| compound | space group | functional | result |
|---|---|---|---|
| rutile tin dioxide | P42/mnm, no. 136 | DFT-PBE | directionally averaged hole effective mass (harmonic mean) 1.464 m₀ |
| rhombohedral SnIn3Au2 | R3m, no. 160 | DFT-PBEsol | volume 24 Å3/atom |